Calculations on CaCeReH6 [F-43m] with r²SCAN yield a bulk modulus K of 73 GPa.